compound, case, functional, remark, isotropic ²⁷Al HFCC [MHz], ²⁷Al anisotropic hyperfine constant b (A∥ = a + 2b) [MHz]
aluminium nitride, "ruthenium atom occupying an aluminum lattice site (Ru(Al)), charge -1, spin 1, about C3v symmetry, nucleus: Al with 4 N at 1.88 to 1.90 Å, 5.41 Å from the atom with the most spin, mean of 3 alike", PBEsol on HSE06 geometries, the ground state is unsure; the isotropic part lacks core polarization, 1.52, 0.15